DFT results

the reaction Ru(Me-amd)2(CO)2* → Ru(Me-amd)(CO)2* + Me-amd* on Ru(10-15) precovered with 5.9 CO per nm², 1.69 nm² cell, Me-amd: N,N'-dimethylacetamidinate
functional: optB88-vdW//rev-vdW-DF2
remark: the same calculation in rev-vdW-DF2 missed its lab check on clean surfaces' barriers
activation energy from the adsorbed reactant: 0.17 eV
TS energy shift, covered minus clean surface, gas-referenced: 0.70 eV